DFT results

Compound, Symmetry, Theory, Result, lab value
lead tin sulfide (PbSnS₂), #129, PBEsol, volume 24.6 Å^3/atom, -
HfCo2Ga, Fm-3m, r2SCAN+SOC, magnetic moment per atom 0.26 Bohr magnetons per atom, saturation moment per atom = 0.135 μB (L2_1)